Simulation summary

ordered AgSn0.5Ge0.5Br3 in R3
functional: MACE-MPA-0+D3(BJ) (machine-learned potential)
energy of formation: -0.75 eV per atom